Calculated properties

Compound, Symmetry, Case, Theory, Remark, Result, experimental value
B2CoFe2Ni, "Cm, No. 8", -, DFT-PBEsol, -, average DOS within approximately ±0.2 eV of the Fermi level 0.942 states/eV per atom; spin polarization P close to the Fermi level -42.40 %; largest local spin magnetic moment μ_spin 1.923 μ_B, -
Ge5Pb, "C2/m, No. 12", "+3% [100] uniaxial strain, lateral dimensions fixed", WC, doubtful, strain energy 7.074 meV per atom, -
Li2MgPb, "Fm-3m, No. 225", -, revPBE, -, min. optical phonon freq. at Γ (imag. as negative) 121.0 cm⁻¹, -
LiMg2, "P-3m1, No. 164", under uniaxial strain of +1.5% in the [11-20] direction, PET-OMat-S (machine-learned potential), -, V/N 21.9 Å^3/atom, -
Cd3HgS3Se, "P3m1, No. 156", -, DFT-PBE, doubtful: the gap is so narrow that the bands may be inverted, electron effective mass m* 0.05 m_e, -
Ba2O6SbTa, "P4/mmm, No. 123", 8 GPa, DFT-PBE, -, a 4.165 Å; c-axis lattice parameter 8.415 Å; mass per unit volume 7.658 g cm⁻³; mean nearest-neighbour (NN) spacing 2.212 Å; average Ba-site bond length (12 nearest neighbors) 2.957 Å, -
InAl2P3, P3m1, -, PET-OMat-S (machine-learned potential), -, compression modulus 74 GPa, -
HfPtSe4, -, two-dimensional crystal, PW91, -, conduction band minimum below the vacuum level 4.69 eV, -
AlMn2Sb, "P21, No. 4", under uniaxial strain of -1% in the [001] direction, DFT-PBEsol, -, average DOS within approximately ±0.2 eV of the Fermi level 0.525 states/eV per atom; spin polarization P close to the Fermi level -40.04 %; largest local spin magnetic moment μ_spin 2.392 μ_B, -
Al3As3InN, "Cm, No. 8", -, DFT-PBEsol, -, V/N 20.1 Å^3/atom, -
K2NiF4-type Ba2S4Zr, -, -0.5% isotropic strain within the (001) plane, HSE06@PBE, -, theoretical lowest direct bandgap 1.743 eV, -
Ge3O8Si, "P2, No. 3", -1% isotropic strain within the (001) plane, rigid-ion Morse (force field), -, strain energy 2.132 meV per atom; average of the two in-plane principal stresses (tension taken as positive) -3.866 GPa, -
Ti2SeS, Imm2, -0.75% biaxial strain in the (100) plane, PET-OMAD-S (machine-learned potential), -, strain energy 1.613 meV per atom; average of the two in-plane principal stresses (tension taken as positive) -2.221 GPa, -
PbSn, "Pm-3m, No. 221", -, DFT-PBEsol, -, average DOS within approximately ±0.2 eV of the Fermi level 0.595 states/eV per atom, -
rock-salt nickel oxide, -, -0.8% isotropic strain within the (110) plane, DFT-PBE, not the ground state, theoretical electronic band gap 0.00 eV, "unstrained NiO (rock salt, Fm-3m): band gap 3.7 eV"
Au3Cu5Sb8, "P-3m1, No. 164", -, DFT-PBEsol, -, mass per unit volume 9.558 g cm⁻³; mean nearest-neighbour (NN) spacing 2.661 Å; a 4.254 Å; c-axis lattice parameter 20.87 Å; average Sb-site bond length (6 nearest neighbors) 2.783 Å, -